Calculated properties

When AlH(CH3) on the Al/Ni-terminated (110) surface of NiAl at an initial CH3 coverage of 5.3 nm⁻² (slab area 0.94 × 10⁻¹⁴ cm² per cell) is calculated with rev-vdW-DF2, the nearest surface Ni distance from adsorbate Al is 2.32 Å, the shortest adsorbate-surface Al-Al bond length is 2.82 Å, the nearest surface Ni distance from adsorbate H is 1.56 Å, the aluminum–carbon bond length in the adsorbate is 1.96 Å, the carbon–hydrogen bond length in the adsorbate is 1.10 Å and the aluminum–hydrogen bond length in the adsorbate is 1.89 Å.

When AlCl3 adsorbed on Ni(111) is calculated with rev-vdW-DF2 (remark: some starts fell apart, so it may be short-lived), the nearest surface Ni distance from adsorbate Al is 2.35 Å, the nearest surface Ni distance from adsorbate Cl is 2.34 Å and the d_max(Al-Cl) within the adsorbate is 2.26 Å.